Formula & Symmetry & Functional & Remark & net spin moment [μB per atom] & expt. \\
\hline
ordered Zr₀.₂Ti₀.₈Be & #123 & r2SCAN & - & 0.0 & - \\
MoYO₃ & #62 & HSE06 & - & 0.0 & - \\
Bi₃Ba₅O & #140 & r²SCAN+rVV10 & - & 0.0 & - \\
Sr3CrS5 & P63/mcm & r2SCAN & - & 0.0 & - \\
AlAgSiO₄ & #161 & PBE0 & - & 0.0 & - \\
AlCr₄GeC₂ & #187 & r2SCAN & - & 0.0 & - \\
IrNa₂O₃ & #12 & r2SCAN & the magnetic order is undecided & 0.2 & - \\
Zn₅Fe₄ & #139 & r2SCAN & - & 1.2 & - \\
LaAsP₄ & #11 & r²SCAN+rVV10 & - & 0.0 & - \\
AlCuHo & #189 & r2SCAN & 4f moments left out & 0.0 & saturation moment per atom 2.86 μB (Fe2P type, printed per rare-earth atom) \\
ordered ZnSiAs₀.₅P₁.₅ & #5 & r²SCAN+rVV10 & - & 0.0 & - \\
BaB₂S₄ & #9 & r²SCAN+rVV10 & - & 0.0 & - \\
Co₄Sc₄Ge₇ & #139 & r2SCAN & - & 0.0 & - \\